{"formula": "h-BN on monolayer MoS2", "case": "B atom (bonded to 3 N at 1.44 Å; 5.1 Å into the h-BN from the interface) in a stack", "xc": "HSE06 on HSE06+D3(BJ) geometries", "remark": "one small model of the interface", "ground-state intrinsic atomic orbital (IAO) charge on the boron atom [e]": 0.46}
{"formula": "SiO2 on Si0.5Ge0.5(001) biaxially strained to the Si lattice constant", "case": "added B atom (bonded to 2 Si at 1.94 to 1.97 Å and 1 Ge at 2.07 Å; 1.1 Å into the Si0.5Ge0.5 from the interface) at a Si dangling bond (backed by two Si and one Ge, a centre of the Pb family) with B in place of the Si (charge -1; spin moment 1 μB; 1.1 Å into the Si0.5Ge0.5 from the interface) in a stack", "xc": "HSE06", "remark": "one small model of the interface; the alloy is an ordered stand-in", "ground-state intrinsic atomic orbital (IAO) charge on the boron atom [e]": -0.78}